Computed values

Calculations on gaseous HfCp2Br2 (name: dibromobis(cyclopentadienyl)hafnium) with ωB97M-V//ωB97X-D3(BJ) yield a C 2p share of the orbital emptied by vertical ionization of 63 %, a Br 4p share of the orbital emptied by vertical ionization of 32 % and a root-mean-square radius of the orbital emptied by vertical ionization of 2.7 Å.
Calculations on gaseous TiF4(py) (name: tetrafluoro(pyridine)titanium) with ωB97M-V//ωB97X-D3(BJ) yield a C 2p share of the orbital emptied by vertical ionization of 98 % and a root-mean-square radius of the orbital emptied by vertical ionization of 1.7 Å.